{"compound": "amorphous Hf2Si2O5N2 network", "system": "reaction Si-N + HBr → Si-Br + H-N of one molecule with one Si-N bond, at one 1.75 Å bond picked for a low transition state and as typical, with the attacked Si bonded to 2 O and 2 N, and the leaving N to 3 Si at angles of 110° and 120° to the bond, with the molecule beside it, before it reacts", "method": "r2SCAN+rVV10", "remark": "a learned potential made the glass; other bonds change too", "r(Si_attacked–N_leaving) [angstrom]": 1.75, "Si–Br distance (attacked atom to the molecule's Br) [angstrom]": 3.52, "interatomic distance between the reacting molecule's Br and the migrating H [angstrom]": 1.43, "interatomic distance between the departing N and the migrating H [angstrom]": 4.53}